compound  system  theory  remark  result
HCHO* → HCO* + H* on Ru(0001) with 1.9 chd per nm²  1.59 nm² cell, chd: 1,3-cyclohexadiene  r2SCAN+rVV10//rev-vdW-DF2  the same calculation in rev-vdW-DF2 missed its lab check on clean surfaces' barriers  forward activation barrier from the adsorbed reactant 0.02 eV
Cl loss from TiCl4* to form TiCl3* and Cl* on the Si-terminated (111) facet of C54-type TiSi2 already bearing 5.9 I adatoms per nm²  slab cell with a surface area of 1.36 nm²  rev-vdW-DF2  this method missed its lab check on clean surfaces' barriers; the layer has a lower arrangement that the search missed; only an estimate, as no saddle converged  forward activation barrier from the adsorbed reactant 0.54 eV
surface reaction NH3_ads → NH2_ads + H_ads on Mo(110) with 1.8 × 10¹⁴ cm⁻² of preadsorbed CH2CHCHCH2  slab cell with a surface area of 1.12 nm²  optB88-vdW//rev-vdW-DF2  the same calculation in rev-vdW-DF2 missed its lab check on clean surfaces' barriers; the layer has a lower arrangement that the search missed  forward activation barrier from the adsorbed reactant 0.77 eV; reverse Ea relative to isolated adsorbed products 1.85 eV; change in transition-state energy from the clean surface, with both energies relative to the gas 0.12 eV
Al(C2H5)3* dissociation to Al(C2H5)2* and C2H5* on the Al-terminated Al3Ti(110) surface at a precoverage of 7.1 Br nm⁻²  slab cell with a surface area of 1.4 nm²  optB88-vdW//rev-vdW-DF2  the same calculation in rev-vdW-DF2 missed its lab check on clean surfaces' barriers; the surface itself rearranges; the layer has a lower arrangement that the search missed; the search may have missed a lower arrangement of the layer; may include a further rebuilding of the surface; only an estimate, as no saddle converged  forward activation barrier from the adsorbed reactant 1.47 eV
elementary step SiBr2* → SiBr* + Br* on the Si-terminated (210) surface of HfSi (cell with b < c < a)  -  r2SCAN+rVV10//rev-vdW-DF2  the same calculation in rev-vdW-DF2 missed its lab check  forward activation barrier from the adsorbed reactant 0.15 eV; transition-state energy relative to the gas-phase reactant -2.93 eV
the reaction MoO2Cl2* → MoO2Cl* + Cl* on Si-terminated Mo3Si(110) precovered with 5.9 I per nm²  1.35 nm² cell  optB88-vdW//rev-vdW-DF2  the same calculation in rev-vdW-DF2 missed its lab check on clean surfaces' barriers; the barrier may be far too high, as the path may not begin at the reactant's lowest pose; the layer rearranges into a higher form than its reference, and a lower one may exist  forward activation barrier from the adsorbed reactant 1.16 eV; transition-state energy relative to the gas-phase reactant 0.42 eV
the reaction Ni(CH2CHCH2)2* → Ni(CH2CHCH2)(CH2CCH2)* + H* on Si-terminated NiSi2(111) precovered with 5.2 CH3 per nm²  1.15 nm² cell  rev-vdW-DF2  this method missed its lab check on clean surfaces' barriers; the surface itself rearranges  forward activation barrier from the adsorbed reactant 1.62 eV; transition-state energy relative to the gas-phase reactant 0.00 eV
reaction IrCp(CO)2* → IrCp(CO)* + CO* on Ir(111) precovered with 7.4 O per nm²  slab cell with a surface area of 1.61 nm²  rev-vdW-DF2  this method missed its lab check on clean surfaces' barriers  forward activation barrier from the adsorbed reactant 0.06 eV; transition-state energy relative to the gas-phase reactant -2.27 eV
reaction Si3H8* → SiH3SiH2* + SiH3* on Co/Si-terminated CoSi(100) precovered with 3.2 Me-amd per nm²  1.56 nm² cell, Me-amd: N,N'-dimethylacetamidinate  r2SCAN+rVV10//rev-vdW-DF2  the same calculation in rev-vdW-DF2 missed its lab check on clean surfaces' barriers; it may split as it lands; the layer has a lower arrangement that the search missed; the barrier may be far too high, as the path may not begin at the reactant's lowest pose; the barrier may be too low, as DFT didn't follow the whole path; the slab's lower magnetic state isn't used  forward activation barrier from the adsorbed reactant 1.38 eV
reaction Mo((CH3)3CN)2(N(CH3)2)2* → Mo((CH3)3CN)2(CH3NCH2)(N(CH3)2)* + H* on Mo/Si-terminated tetragonal MoSi2(110)  -  RPBE//rev-vdW-DF2  the reactant is unbound in this method, so this means little  forward activation barrier from the adsorbed reactant 0.38 eV
dissociation of adsorbed Al(CH3CH(CH2)CH3)F into adsorbed Al(CH3CH(CH2)CH3) and adsorbed F on the Al-terminated NiAl(100) surface  -  optB88-vdW//rev-vdW-DF2  the same calculation in rev-vdW-DF2 missed its lab check  forward activation barrier from the adsorbed reactant 0.34 eV
SiHSi* → SiH* + Si* on Rh(100)  -  rev-vdW-DF2  this method missed its lab check; an adsorbate has partly split  forward activation barrier from the adsorbed reactant 1.02 eV